First-principles data

[HSE06 hybrid DFT] V2Sr3O8(100) surface [C2], thickness t = 13.1 Å: theoretical smallest direct gap = 4.713 eV; vs experiment: bulk V2Sr3O8 (rhombohedral, R-3m): optical gap = 3.85 eV (fundamental absorption boundary, optical absorption)
[HSE12s] In4ZnP4S(11-20) surface [R3m], thickness t = 6.2 Å: theoretical smallest direct gap = 1.299 eV
[HSE06 hybrid DFT] PdSrTe(110) surface [I4_1md], thickness t = 18.8 Å: theoretical smallest direct gap = 0.977 eV
[PBEsol+D3+SOC] GaSF [P3m1], 2D form, 1 monolayer: theoretical smallest direct gap = 3.442 eV
[HSE06 hybrid DFT] NaKRbSb(110) surface [F-43m], thickness t = 14.4 Å: theoretical smallest direct gap = 0.820 eV
[HSE06+D3] Ga6In2Se7S [Cm], 2D form, 1 monolayer: theoretical smallest direct gap = 2.723 eV
[HSE06 hybrid DFT] SrCaSi4 [P-3m1], (11-20) surface, 3.9 Å film: theoretical smallest direct gap = 0.556 eV
[GW (G₀W₀@r2SCAN)] GeBi2Se4 [R3m], 2D form, 1 monolayer: theoretical smallest direct gap = 0.984 eV